Calculated properties

Ta2W2Ag in I4/mmm
functional: vdW-DF2
remark: doubtful: it relaxed to a cell whose proportions differ from the given one's by over 8%
lowest optical-branch frequency at the BZ center (negative for an imaginary mode): 74.75 1/cm